First-principles data

| Compound | System | Functional | Remark | Result |
|---|---|---|---|---|
| amorphous InGaZnO4 of low density (4.75 g/cm³) | O atom (bonded to 3 In; 3.14 Å from the defect) at an O vacancy (charge +2; the missing O was bonded to 2 In, 1 Ga and 1 Zn; nearest metals Ga at 2.1 Å, In at 2.2 Å, In at 2.7 Å, Zn at 2.9 Å and Ga at 3.1 Å) | r2SCAN meta-GGA | such values missed their lab check; a learned potential made the glass; includes a lasting rearrangement of the glass | quadrupole coupling C_Q of ¹⁷O 5.58 MHz; field-gradient asymmetry η 0.87 |
| Ta₂O₅ (amorphous) | reaction Ta-O + NH3 → Ta-NH2 + H-O of one molecule with one Ta-O bond, at a typical 2.07 Å bond making Ta–O–Ta angles of 106° and 106°, target Ta bonded to 6 O, leaving O to 3 Ta | r2SCAN on r2SCAN+rVV10 geometries | barely checked against measurements; a learned potential made the glass; other bonds change too; probably about 0.2 eV too low, to judge by coupled cluster on molecules; the search is unsure in glasses with a metal; the attacked bond doesn't fully break; a higher saddle may lie on the way | transition-state energy (relative to the free gas and the empty glass) 2.03 eV |
| W(110) with a terrace O coverage of 0.9 nm⁻² | etch step *WO + *O → WO2(g) (the W is an adatom, and takes O from the terrace), cell area 1.13 nm² | RPBE//r2SCAN+rVV10 | not checked against measurements | reaction energy (to the separated products) 4.69 eV; reaction energy (to the adsorbed products, before desorption) 0.01 eV; desorption energy of the gaseous product 4.68 eV; reaction energy (to the adsorbed product in its lowest form found) -0.60 eV; desorption energy of the gaseous product (from its lowest adsorbed form found) 5.29 eV |
| the reaction CHCN* → CH* + CN* on Ni(111) | - | harmonic transition-state theory on optB88-vdW//rev-vdW-DF2 | the same calculation in rev-vdW-DF2 missed its lab check on barriers | log10 of the forward rate constant in s⁻¹ (200 °C) 5.3; log10 of the forward rate constant in s⁻¹ (300 °C) 6.6; log10 of the forward rate constant in s⁻¹ (400 °C) 7.6; log10 of the backward rate constant in s⁻¹ (300 °C, per site at unit coverages) 4.1 |